Mn on Hf's site in HfZrO4 in Pc (polar orthorhombic phase, Hf and Zr in alternate (001) planes, charge +1, spin 2, about C1 symmetry, nucleus: Mn with 6 O at 1.87 to 1.99 Å, part of the defect and with the most spin) was studied in PBEsol on HSE06 geometries (remark: not checked against measurements; a state with opposed spins is lower; the ground state is unsure), where its ⁵⁵Mn NQCC (eQV_zz/h) equals -6.37 MHz. Within r²SCAN, an O atom (bonded to 1 In and 2 Ga; 2.98 Å from the defect) at an O vacancy (charge 0; the missing O was bonded to 2 In and 1 Ga; nearest metals In at 1.6 Å, Ga at 1.8 Å, In at 2.7 Å, Ga at 3.0 Å and Ga at 3.3 Å) in a-InGaO (In:Ga = 1:2) (remark: not checked against measurements; a learned potential made the glass; with the core hole its sign may differ) is found to have an initial-state O 1s core-level shift (CLS) from the mean O binding energy in the defect-free film of -0.12 eV and an initial-state O 1s core-level shift (CLS) from the same atom's binding energy in the pristine structure of 0.03 eV. a Si vacancy with added H near the interface of HfO2/SiO2 on Si0.75Ge0.25(001) strained to Si (3.1 Å beneath interface 1 in Si0.75Ge0.25, upper (001) Si0.75Ge0.25–SiO2 interface) was studied in HISS (remark: one site in one model; a nearby site is lower; a lower state of another sort isn't counted; not checked against measurements), where its binding energy of H relative to a free H atom (positive if bound), charge state -1 before and after binding equals 3.23 eV and its H binding energy E_b (free-atom reference, positive if bound, E_F at Si0.75Ge0.25 midgap) equals 3.45 eV. Within r²SCAN, interstitial Cl in amorphous InGaZnO4 of low density (4.75 g/cm³) (at a site where it rests at charge -1 as a chloride ion, with Cl bonded to Zn at 2.31 Å, Zn at 2.41 Å, Fermi level at the conduction band minimum, against ½Cl2) (remark: a learned potential made the glass; not checked against measurements; one site in one model) is found to have a charged-state formation energy (q = -1) of -2.06 eV. Within GGA-PBEsol, the band of the O-H stretch of OH bonded to Si (2 modes per cell) at the reacting site after the step O-H* + O-Ru(C5H5)* → (O)2Ru* + CpH (earlier: RuCp2 binds at O-H and loses Cp as CpH) on amorphous SiO2 with 4.1 OH per nm² (1.5 nm² cell) (remark: one small patch, and a learned potential made the glass; the product may have lower forms) is found to have a mean bond length ⟨r⟩ of the stretching bonds of 0.970 Å. Within r²SCAN+rVV10, the reaction Si-O + CH3OH → Si-OCH3 + H-O of one molecule with one Si-O bond in glassy Zn2SiO4 (at one 1.66 Å bond picked for a low transition state and for a low product, with the attacked Si bonded to 4 O, and the leaving O to 1 Si and 2 Zn at angles of 125° and 130° to the bond, in the product) (remark: a learned potential made the glass; other bonds change too) is found to have a distance between the attacked Si and the leaving O of 3.39 Å, a Si···O separation of the attacked centre and the guest molecule's O of 1.68 Å, an O(molecule)–H(transferred) distance of 3.85 Å and a distance d(O–H) between the leaving and transferred atoms of 0.98 Å. Within HISS, O vacancy with 2 added F atoms near the amorphous HfO2/amorphous Al2O3 interface (a-Al2O3 side of interface 1, d = 0.1 Å) (remark: one site in one model; shallow levels aren't counted; includes a wider rearrangement of the stack; its depth differs with its charge) is found to have a q(E_F = E_VBM), a-HfO2 of 2 e and a stable charge state at the CBM of amorphous HfO2 of 0.00 e. A self-supporting film (orientation (01-11), thickness 1.87 nm) of Ta2N (tantalum nitride) in No. 164 (24-atomic-layer slab, both surfaces Ta-terminated, unrelaxed spacing of 0.18 Å to the subsurface N layer, T = 300 K, transport along [2-1-10]) was studied in PBEsol + non-self-consistent spin-orbit coupling on rescaled r²SCAN geometries (remark: not checked against measurements), where its ballistic conductance per unit width G/W equals 13.4 G₀/nm, its G_ballistic/A equals 0.557 ×10¹⁵ S/m², its ballistic G/A as a fraction of the bulk value equals 0.851 and its electrical conductivity normalized to the bulk value for the same constant relaxation time equals 0.564. Within HSE, a Ti interstitial defect (Ti_i) in α-CaF2 (at the global minimum of its migration energy profile) (remark: the supercell may bias an open shell's anisotropy; not checked against measurements) is found to have an isotropic elastic dipole in charge state +2 with the Fermi level at the VBM (positive for lattice expansion) of 8.9 eV. An ordered monolayer of the phosphonic acid C7H9O3P (R-PO(OH)2 → RPO3H* + H*, R = benzyl, H* on a surface anion) on clean rutile TiO2(110) was studied in r²SCAN+rVV10 on rev-vdW-DF2 geometries (remark: not checked against measurements; sensitive to the slab's thickness; a small difference, which magnifies errors; at one density or more, not every molecule is bonded to the surface; at one density or more, protons moved, so the layer isn't quite the equation's product), where its reaction energy ΔE_r per molecule inserted into the monolayer (from 3.49 to 5.23 molecules/nm², negative if downhill) equals -1.0 eV. An O atom (bonded to 1 In and 3 Zn; 3.80 Å from the defect) at interstitial H (charge -1; as a hydroxyl; nearest metals Ga at 2.3 Å, Zn at 2.6 Å, Ga at 2.6 Å, In at 2.8 Å and In at 2.8 Å) in amorphous oxide with a metal composition of In:Ga:Zn = 2:1:3 was studied in r²SCAN (remark: such values missed their lab check; a learned potential made the glass; metals trap two of the electrons, and in HSE06 such forms are almost never as stable as charge +1; includes a lasting rearrangement of the glass; the sign means little, as η is near 1), where its ¹⁷O quadrupole coupling constant (C_Q) equals 1.95 MHz and its asymmetry parameter η of the electric field gradient tensor equals 0.94. A self-supporting film (orientation (010), thickness 3.09 nm) of TiSi2 (titanium silicide) in No. 70 (slab of 45 atomic planes at 300 K, two silicon-terminated surfaces, each cut 0.72 Å above the next titanium plane, current flow parallel to [10-1], indexed with a shortest and c longest) was studied in RPBE on rescaled r²SCAN geometries (remark: not checked against measurements), where its Sharvin conductance per width G_Sh/W at a Fermi-level offset of -0.2 eV equals 20.1 G₀/nm, its Sharvin conductance per width G_Sh/W at a Fermi-level offset of -0.1 eV equals 20.1 G₀/nm, its Sharvin conductance per width G_Sh/W at a Fermi-level offset of +0.1 eV equals 17.6 G₀/nm and its Sharvin conductance per width G_Sh/W at a Fermi-level offset of +0.2 eV equals 16.3 G₀/nm. Within DFT-LDA, a bilayer of MoSSe (Se-Mo-S from the bottom) on MoSSe (S-Mo-Se from the bottom) midway between AbA BcB and AbA CaC stacking (biaxially strained by +4%, stacking written from the bottom layer up, anion sites capitalized) (remark: not checked against measurements) is found to have a relative stacking energy (AbA BcB set to zero) of 22.20 meV per unit cell and a van der Waals gap (distance between facing atomic planes) of 3.156 Å. Al at the Y position (AlY) in cubic Y2O3 (charge +1, spin 1/2, on the Y site with 6 O at a mean 2.28 Å, about C1 symmetry, nucleus: Y with 6 O at 2.21 to 2.35 Å, 2.32 Å from the atom with the most spin) was studied in PBEsol on HSE06 geometries (remark: the isotropic part lacks core polarization), where its ⁸⁹Y isotropic hyperfine coupling constant equals 4.42 MHz and its axial component b of the ⁸⁹Y hyperfine tensor (where A∥ = a + 2b) equals -0.11 MHz. Within RPBE on r²SCAN geometries, Mn migration by the interstitial mechanism in NbSi2 in P6222 is found to have a magnetic moment of Mn at the transition state of 0.82 μB. the reaction CH2CH(CH2)NH* → CH2CH(CH2)N* + H* on Al-terminated NiAl(100) was studied in harmonic transition-state theory on r²SCAN+rVV10//rev-vdW-DF2 (remark: the same calculation in rev-vdW-DF2 missed its lab check on barriers), where its lg(k_fwd/s⁻¹) at 200 °C equals -4.8, its lg(k_fwd/s⁻¹) at 300 °C equals -1.6, its lg(k_fwd/s⁻¹) at 400 °C equals 0.7 and its base-10 logarithm of the per-site reverse rate constant in s⁻¹ at 300 °C and unit coverages equals 0.3.